Simulation summary

Q: What does GGA-PBE give for tetragonal CoNiSi2Ge2 [No. 123] (superlattice period 2 + 2)?
A: The volume per atom is 14.2 A^3/atom.

Task: estimate the SevenNet-l3i5 (machine-learned potential) result for hexagonal ZrWN2 [No. 187] (superlattice period 4 + 4).
Answer: ΔE_f -0.69 eV atom⁻¹